r²SCAN+rVV10 gives Ga2GeTe (Pmc21) a largest principal effective mass of holes of 0.82 mₑ, a vertical energy spacing from the valence band edge to the next band below of 0.04 eV, a closest approach in energy of the top valence band to the next lower band around the VBM of 0.01 eV and a splitting between the spin-up and spin-down valence band maxima of 0.00 eV.
harmonic phonons in HSE06 (as a correction to r²SCAN's) gives NbTaZr2Pb2Tl2O12 (Pm) (element: Zr) a wavenumber of the lowest-lying q = 0 optical phonon at the HSE06 level (negative for an unstable mode) of 21 cm^-1, a highest zone-centre mode wavenumber from HSE06 neglecting LO/TO splitting of 851 cm^-1, a lowest phonon frequency at cell-doubling wavevectors (HSE06, negative if imaginary) of 6 cm^-1 and a highest phonon wavenumber from the HSE06 hybrid functional of 851 cm^-1.
DFT-r2SCAN gives NbScN2 (R-3m) a ΔHf of -1.74 eV atom⁻¹.
DFT-r2SCAN gives Al2Ti2SnGeSiO13 (P3) a V/N of 11.4 Å^3/atom.